Computed values

According to DFT-HSE06, Li2Ge2Se5 [C2] has a calculated min. direct gap of 2.51 eV.
According to r²SCAN+rVV10, Zr3Cd [#123] has a V/N of 22 Å³ per atom.
At the PBEsol, at 300 K with vibrations level, Cs2MgHgF6 [#225] shows a PBEsol volume at room temperature including vibrational effects of 16.86 Å³ per atom.
According to r²SCAN+D4, TaAsF8 [#1] has a V/N of 15 Å³ per atom.